Computed values

We ran r²SCAN-D4//ωB97X-D3(BJ) on the dissociative attachment process e + MoOCl(NH₂) → Cl + MoO(NH₂)⁻ in the gas phase (remark: not checked against measurements; a ground state's spin is unsure) and found that its 0 K thermochemical limit for the reaction is 3.80 eV.

We ran r²SCAN+rVV10 on the etch step Cl2(g) → Cl (on 1 N) + Cl (on 1 Si), with the surface's N-Si parted (Cl2 breaking its Cl-Cl bond) on pristine β-Si₃N₄(101̄0) (1.32 nm² supercell) (remark: not checked against measurements) and found that its energy of the product state with respect to the non-interacting reactants is -4.05 eV.

When the point defect v_Hf in HfSiO₄ (I4₁/amd) (total spin moment of 0 μB in the -2 charge state and 1 μB in the -3 charge state) is calculated with HISS (remark: a lower electronic state was found; one charge is never the lowest (negative U); such values missed their lab check), the Franck–Condon relaxation energy in charge state -2 after a vertical transition from charge state -3 is 3.53 eV and the Franck–Condon relaxation energy in charge state -3 after a vertical transition from charge state -2 is 5.37 eV.

When an O atom (bonded to 1 In and 3 Zn; 3.51 Å from the defect) (the lower in shift of 2 such) at an O vacancy (charge +2; the missing O was bonded to 2 In and 2 Zn; nearest metals Zn at 1.8 Å, Zn at 2.4 Å, In at 2.6 Å, Zn at 2.6 Å and In at 2.7 Å) in amorphous indium-zinc oxide (1:3 In:Zn) is calculated with r2SCAN (remark: not checked against measurements; a learned potential made the glass; without the cell's charged background, about 0.2 eV higher per unit of positive charge; with the core hole its sign may differ), the initial-state chemical shift of the O 1s binding energy from its mean in the defect-free film is -0.44 eV and the initial-state chemical shift of the O 1s XPS binding energy from the same atom's defect-free value is 0.09 eV.

We ran scalar-relativistic r²SCAN on a single gas-phase pair of neutral Cu atoms (putative electronic ground state) and found that its ε_HOMO(R = 1.2 Å) is -3.85 eV, its ε_HOMO(R = 1.3 Å) is -3.58 eV, its ε_HOMO(R = 1.4 Å) is -3.70 eV, its ε_HOMO(R = 1.5 Å) is -3.89 eV, its ε_HOMO(R = 1.6 Å) is -4.09 eV and its ε_HOMO(R = 1.8 Å) is -4.40 eV.

When an isolated pair of neutral Au and Bi atoms (lowest electronic state found, head-on collision, by centre-of-mass energy) is calculated with scalar-relativistic Hartree-Fock (remark: not checked against measurements), the minimum interatomic separation R_min in a collision at 300 eV is 1.075 Å, the minimum interatomic separation R_min in a collision at 1000 eV is 0.814 Å and the minimum interatomic separation R_min in a collision at 3000 eV is 0.608 Å.

When an O atom (bonded to 1 In, 2 Ga and 1 Zn; 2.85 Å from the defect) at interstitial H (charge -1; as a hydroxyl; nearest metals Ga at 2.4 Å, Zn at 2.5 Å, Zn at 2.5 Å, In at 2.6 Å and Ga at 2.8 Å) in amorphous 1:2:1 indium-gallium-zinc oxide is calculated with LAK on r²SCAN geometries (remark: such values missed their lab check; a learned potential made the glass; metals trap two of the electrons, and in HSE06 such forms are almost never as stable as charge +1; the sign means little, as η is near 1), the ¹⁷O NMR quadrupolar coupling parameter C_Q is 3.48 MHz.

We ran r2SCAN on Mo migration by the vacancy mechanism in HfN (Fm-3m) (on Hf's site, paired with a vacancy of Hf) and found that its Q_Bader(Mo), lowest-energy state is 1.03 e, its magnetic moment of Mo in the lowest-energy state is 0.0 μ_B, its relaxation volume in the lowest-energy state is -5.3 Å³ and its minimum Mo-N distance in the ground state is 2.27 Å.

We ran RPBE-D3//r²SCAN+rVV10 on GeCl₄ on the 2×1 Si(100) surface, each dimer half OH- and half H-terminated, with the OH ends all on one side of the row (molecularly adsorbed at 0.85 per nm²) (remark: not checked against measurements; the clean slab may have lower forms; at best metastable, as a reacted form is lower in r2SCAN+rVV10) and found that its ΔE_ads (negative means binding) is -0.38 eV.

We ran DD-RSH-CAM on the point defect Sr_C in 4H-SiC (P6₃mc) (Wyckoff 2a site, 4-fold coordinated by Si, mean neighbour distance 1.89 Å) and found that its nearest-neighbor Sr-Si distance (charge state +5) is 2.60 Å, its Δr(Sr) from the lattice site, q = +5 is 0.39 Å, its nearest-neighbor Sr-Si distance (charge state +4) is 2.54 Å, its Δr(Sr) from the lattice site, q = +4 is 0.91 Å, its nearest-neighbor Sr-Si distance (charge state +3) is 2.54 Å and its Δr(Sr) from the lattice site, q = +3 is 0.92 Å.

When NaCl-type MgO with 8 Ca substituted for Mg per 16 formula units (P1, one SQS, σij = 0) is calculated with r²SCAN+rVV10 (remark: not checked against measurements), the effective number of nearest neighbors around Mg is 5.8, the largest Mg displacement magnitude u_max from ideal positions is 0.12 Å and the largest O displacement magnitude u_max from ideal positions is 0.18 Å.

We ran DD-PBE0 on amorphous InGaZnO₄ with an O vacancy, quenched at a rate of 270 K/ps (remark: a learned potential made the glass; not checked against measurements; in r2SCAN it would probably ionise first at most sites; a larger cell would probably lower r2SCAN's barrier at most sites) and found that its standard deviation across sites of the minimum activation energy for a single vacancy jump, in the 0 charge state is 0.66 eV.

When Zn_Al near the a-Al₂O₃/a-InGaZn₄O₇ interface (within a-Al₂O₃, 5.2 Å beyond interface 1, first shell of 4 O) is calculated with HSE06 (remark: one site in one model; a metastable level; the glass itself may hold the carrier; this method missed its lab check), the E(0/-1) − EV, with EV of amorphous InGaZn₄O₇ is 0.89 eV, the Ec − E(0/-1), amorphous InGaZn₄O₇ is 1.59 eV, the E(0/-1) − EV, with EV of amorphous Al₂O₃ is 1.03 eV and the Ec − E(0/-1), amorphous Al₂O₃ is 4.41 eV.

We ran r²SCAN+rVV10 on a Mo atom (bonded to 6 C) of intact adsorbed Mo(CO)6 on bare cubic TaN(100), distorted (coverage 0.65 per nm²) (remark: the thin slab distorts; the surface is metastable, as it has a lower form) and found that its min. Mo-C bond distance is 2.00 Å, its longest Mo–C bond length is 2.30 Å and its height above the topmost non-hydrogen atom of the adsorbate-free surface is 2.3 Å.

When the gas-phase reaction ZnMe(NiPr2) → ZnHMe + iPrN=CMe2 is calculated with CCSD(T)//PBE0-D3(BJ) (remark: not checked against measurements), the enthalpy of reaction at 298 K is 107.1 kJ/mol.

We ran r2SCAN on an O atom (bonded to 1 In, 1 Ga and 2 Zn; to 1 Ga and 2 Zn without the defect; 3.04 Å from the defect) at an O vacancy (charge 0; the missing O was bonded to 1 In and 2 Zn; nearest metals Zn at 1.6 Å, Zn at 1.7 Å, In at 1.9 Å, Zn at 3.0 Å and Zn at 3.0 Å) in amorphous 1:3:6 indium-gallium-zinc oxide (remark: not checked against measurements; a learned potential made the glass; with the core hole its sign may differ) and found that its initial-state chemical shift of the O 1s binding energy from its mean in the defect-free film is 0.23 eV and its initial-state chemical shift of the O 1s XPS binding energy from the same atom's defect-free value is 0.08 eV.

When CH3CH2CH2CH3 adsorbed on Si-terminated HfSi(210) (axes b < c < a) is calculated with rev-vdW-DF2 (remark: this method missed its lab check), the binding energy to the surface (negative if bound) is -0.55 eV and the ΔEf [CH₄(g)/H₂(g) reference] is 1.41 eV.

We ran HSE06 (partly with r²SCAN force constants) + T-matrix and Boltzmann transport on the point defect Siᵢ in zinc-blende BP (F4̄3m) (1×10²⁰ cm⁻³ of defects in the +2 charge state, neglecting phonon-carrier scattering) (remark: the same calculation in r2SCAN missed its lab check on dopants that give free carriers; from a small supercell, whose images affect the defect strongly; the force constants are rough) and found that its mean defect scattering rate of 1.5 THz phonons is 0.10 ns⁻¹, its mean defect scattering rate of 2 THz phonons is 0.34 ns⁻¹, its mean defect scattering rate of 3 THz phonons is 2.2 ns⁻¹, its mean defect scattering rate of 4 THz phonons is 10 ns⁻¹, its mean defect scattering rate of 6 THz phonons is 230 ns⁻¹ and its mean defect scattering rate of 8 THz phonons is 140 ns⁻¹.

We ran RPBE//rev-vdW-DF2 on the elementary step CO_ads → C_ads + O_ads at the Si-terminated TaSi₂(101̄2) surface (remark: not checked against measurements; the surface itself rearranges) and found that its ΔEr (each adsorbed species calculated separately) is -0.44 eV.

We ran ωB97M-V/SMD//B3LYP-D4 on the Ge–Ge bond-breaking reaction of N(CH₃)₄⁺/OH⁻ with Ge(GeH₃)(OH)₂-GeH₃, a cluster model for germanium, in water (3 additional explicit water molecules, 1 M preassociated etchant, associative pathway) (remark: this method missed its lab check; ωB97M-V's barriers for Ge and SiGe are far above those from measured etch rates) and found that its gas-phase electronic component of the free-energy barrier at 25 °C is -118.1 kJ/mol, its implicit solvation term in ΔG‡ (25 °C) is 124.5 kJ/mol, its ΔZPE term of the free-energy barrier ΔG‡ at 25 °C is -1.9 kJ/mol, its thermal enthalpy component of the free energy barrier at 25 °C is -1.6 kJ/mol and its −TΔ‡S (25 °C) is 60.1 kJ/mol.

When an In atom (bonded to 6 O at 2.18 to 2.44 Å) in amorphous indium-gallium oxide (1:2 In:Ga) (defect-free quenched configuration #2) is calculated with LAK on r²SCAN geometries (remark: such values missed their lab check, which had only other elements; a learned potential made the glass), the C_Q(¹¹⁵In) is 165 MHz.

When a free-standing 0.38 nm thick (110) film of NiSi₂ (Fm3̄m) (thickness 2 ML, temperature 300 K, current direction [11̄0]) is calculated with RPBE on rescaled r²SCAN geometries (remark: not checked against measurements), the width-normalised Sharvin conductance GSh/W is 2.23 G₀/nm, the Sharvin conductance per unit cross section GSh/A is 0.445 ×10¹⁵ S/m², the ballistic conductance per unit area relative to bulk is 0.748 and the bulk-normalized conductivity (CRTA, same τ as bulk) is 0.619.

We ran transition-state theory on optB88-vdW//r²SCAN+rVV10 (no better than guessing on published processes) on the initial uptake of HfCl4 after the inhibitor aniline (100 Pa; a full layer wherever it stays) on bare Mo(110) versus amorphous SiO2 with 4.1 OH per nm² (precursor at 10 Pa) (remark: r2SCAN+rVV10 missed its lab check on sticking probabilities; first steps on ideal surfaces, not a film's selectivity; one patch of a glass that a learned potential made; the limits are for a further step that takes 1 s or no time; the slab has a lower form; this approach missed its lab check on selectivity; uptake on Mo(110) may be too high) and found that its lower bound on the base-10 logarithm of the uptake rate on Mo(110) relative to SiO₂ at 150 °C is -10.9, its lower bound on the base-10 logarithm of the uptake rate on Mo(110) relative to SiO₂ at 250 °C is -12.1, its lower bound on the base-10 logarithm of the uptake rate on Mo(110) relative to SiO₂ at 350 °C is -12.8, its upper bound of log_10(r_Mo(110)/r_SiO₂), r = uptake rate, at 150 °C is -6.2, its upper bound of log_10(r_Mo(110)/r_SiO₂), r = uptake rate, at 250 °C is -5.8 and its upper bound of log_10(r_Mo(110)/r_SiO₂), r = uptake rate, at 350 °C is -5.4.

We ran r²SCAN+rVV10 with PBEsol's Born charges and ε∞ on perovskite SrTiO3 with 1 Ba for Sr in 4 formula units ((001) film at -3% biaxial strain, space group Cmm2, pseudocubic axes a ≤ b, single domain at 0 K and fixed strain) (remark: this method missed its lab check; for one orientation of the dopants; the cell is polar, so this may be a frozen ferroelectric's response; omits the quantum motion that keeps real SrTiO3 non-polar) and found that its avg. static dielectric constant κ is 58.0, its static εr perpendicular to the film surface is 34.7, its zero-frequency relative permittivity along a is 63.8, its static relative permittivity along the b axis is 75.5 and its static permittivity εc is 34.7.

We ran LC-ωPBE-D3(BJ)/SMD//B3LYP-D4 on the formation of H₂ and GeF(OH)(SiH₃)₂ from HF and GeH(OH)(SiH₃)₂ in aqueous solution (1 M undissociated species in pure water, implicit solvent only) (remark: checked against only a few measurements; the continuum hydrates HF too weakly) and found that its ΔG of reaction (25 °C) is -41.3 kJ/mol.

We ran PBE0-D3(BJ) on gaseous SnHEt3 and found that its Sn-H bond distance, center to ligand is 1.725 Å, its Sn-C bond distance, center to ligand is 2.159 Å, its IAO atomic charge at the Sn centre is 0.96 e and its q_Bader(Sn), central atom is 1.50 e.

We ran RPBE-D3//r²SCAN+rVV10 on CF₂* on rutile SnO₂(110) fluorinated with 4.7 on-top and 4.7 bridging F per nm² (coverage 0.78 per nm², reacted: CF4 (with F2 from the surface, unbound)) (remark: not checked against measurements; electrons probably enter the slab's conduction band, so it's sensitive to the cell and method; depends on the slab's thickness; other products may be lower) and found that its energy of reactive adsorption from the gas phase, negative for exothermic adsorption is -1.46 eV.

When a top Al atom (originally bonded to 3 O) carrying 3 CH3COO (the surface has 3 H on its O atoms) on bare amorphous Al₂O₃ surface (surface unit cell of 1.11 nm²) is calculated with r²SCAN+rVV10 (remark: one patch of a glass that a learned potential made), the Bader atomic charge of Al is 2.61 e, the Q_Bader(ligands, total) is -2.62 e, the Δz of the Al atom (positive outward) is 0.82 Å, the minimum bond length of the Al atom to the surface is 1.84 Å and the number of bonds still linking the Al atom to the surface is 3.

When hydroxylated wurtzite ZnO(0001) (5.6 bridging OH/nm²) with 1.8 OH/nm² exchanged for F (surface unit cell of 1.08 nm²) is calculated with r²SCAN+rVV10 (remark: from a provisional projection; the polar slab has an unscreened field), the ⟨ICOHP⟩ of intact Zn–O back bonds, before modification, surface Zn sites taking up 1 added F is -1.77 eV and the mean ICOHP per intact Zn–O back bond in the modified surface, surface Zn carrying 1 added F is -1.82 eV.

We ran ωB97X-D3(BJ) on gaseous TiHF⁻ (doublet, anion of: fluorohydridotitanium) (remark: a ground state's spin is unsure) and found that its ZPE is 0.140 eV.

When interstitial Ru in cubic Y2O3 (Ia-3) is calculated with DD-RSH-CAM (remark: a lower state may be missing; the carriers may be the host's own; a charge may not be stable; a further charge may be stable; this method missed its lab check), the upper limit of the stable charge-state range is 6 e.

We ran RPBE on regular network Ga-O bond near the interface of a-InGa₃Zn₂O₈ with an a-HfO₂ overlayer (2.2 Å into the amorphous InGa3Zn2O8 from interface 1, total charge 0, reaction: Ga-O + HF → Ga-F + H-O) (remark: one path at one site in one model; the bonds that change differ from those named; an end point may not be fully relaxed; the path dips below its end; the products have a lower arrangement; not checked against measurements) and found that its relative energy of the final state (zero: separated neutral site and HF gas molecule) is 1.00 eV.